Simulation summary

Crystal  Space group  System  lab value  Method  Calculated band-gap energy [eV]
orthorhombic MgSiN2  Pna2_1  +1.6% equibiaxial strain in (001)  unstrained MgSiN2 (Pna21): band gap 5.6 eV (X-ray emission and absorption)  M06-SX  5.65